Calculations on α-Ga2O3 in R-3c with DFT-HSE06 yield a calculated least direct gap of 4.95 eV. In experiments on Ga2O3 (R-3c), the smallest direct gap is 5.3 eV (α (corundum)).
Calculations on the (100) surface plane of GaAl2Sb3 in I-4m2 with DFT-r2SCAN yield a surface energy of 0.62 J/m2.
Calculations on the (001) surface of NiCo4Te10 in C2/m (slab: large) with RPBE yield an adsorption energy of F by RPBE of 0.28 eV.
With DFT-r2SCAN, we obtain for the (0001) surface plane of Sc5Pt3 in P6_3/mcm an adsorption energy of whole CH4 in r2SCAN of -0.25 eV.
Calculations on K2Zn2ZrS5 in Cmcm with DFT-r2SCAN yield a volume of 23.6 Å³/atom.
Calculations on TlTiTaO6 in P2_1/c with r2SCAN+U yield a mass that the first step gives off as O2 of 2.0 %.
With DFT-r2SCAN, we obtain for interstitial He in Sc3Ir in Cmcm (remark: in a cell of 16 atoms) a binding energy of one added He atom of -1.64 eV and a volume that one added He atom takes up of 7.4 Å³.
With DFT-r2SCAN, we obtain for Mo3GaSi5 in C2 a bulk modulus of 211 GPa.